Computed values

Crystal & Space group & Functional & Remark & ΔH$_{f}$ [eV atom⁻¹] & experiment \\
\hline
InAg$_{5}$ & C2/m, monoclinic & WC & doubtful: it includes the strain energy of another functional's geometry & -0.04 & - \\
PbSnCd$_{2}$Ge$_{2}$P$_{2}$As$_{2}$ & P1, triclinic & AM05 & doubtful: it includes the strain energy of another functional's geometry & 0.03 & - \\
wurtzite GaSb & P63mc & r2SCAN+rVV10 & doubtful: it includes the strain energy of another functional's geometry & -0.19 & GaSb (zincblende, F-43m): formation enthalpy -44 kJ/mol, or -0.228 eV/atom (298 K) \\
In$_{6}$N$_{2}$P$_{2}$SbAs & P1, triclinic & vdW-DF3-opt2 & doubtful: it includes the strain energy of another functional's geometry & -0.02 & - \\
Ni$_{2}$Pt$_{2}$Mo & C2/m, monoclinic & GGA-PBEsol & - & -0.24 & - \\
In4PAsSb2 & P-4m2 & GGA-PBEsol & - & -0.09 & - \\
α-arsenic telluride & C2/m, monoclinic & r2SCAN+D3(BJ) & - & 0.00 & formation enthalpy -37.656 kJ/mol (298.15 K) \\
SnAgPd$_{2}$ & P4/mmm, tetragonal & OFR2 & - & -0.29 & - \\
Na2InGaTe4 & I-4 & PET-OMAD-S (machine-learned potential) & - & -0.52 & - \\
In$_{2}$Al$_{3}$ZnCa$_{3}$ & P-62m, hexagonal & SevenNet-0 (machine-learned potential) & - & -0.33 & - \\
MgY2F8 & C2/m & SevenNet-0 (machine-learned potential) & - & -3.90 & - \\
ZnAl$_{5}$V$_{2}$ & Cmmm, orthorhombic & r²SCAN & - & -0.27 & - \\